Simulation summary

Co3CuInBi [P3m1]; PET-OMat-S (machine-learned potential); compression modulus: 122 GPa